Computed values

When CdO (Fm-3m) is measured, the mean surface energy is 0.5 J/m² (rough surface enthalpy from heat of dissolution of powder, heat of solution calorimetry). Calculations on the (110) facet of monteponite (cadmium(II) oxide) (5.0 Å thin film) with r2SCAN+rVV10 (remark: doubtful: it includes the strain energy of another functional's geometry) yield a γ_surf of 1.8 J/m2. Calculations on a neutral vacancy on the In sublattice in tetragonal Pt₅InPb [P4/mmm, No. 123] (28-site supercell) with GGA-PBE yield an average outward breathing displacement of the defect's nearest neighbours of -0.096 Å and a displacement d_max of the most displaced host atom of 0.108 Å. Calculations on monoclinic SnPb₂GeSe₂S₂ [Pm, No. 6] with SevenNet-0 (machine-learned potential) yield a formation energy from the elements of -0.4 eV per atom. With MACE-MPA-0 (machine-learned potential), we obtain for a neutral native Ti interstitial in hexagonal Ti₄ZnSnN₂ [P6̄m2, No. 187] (32 atoms per supercell, pure elements as reference) a formation energy E_f of 0.9 eV.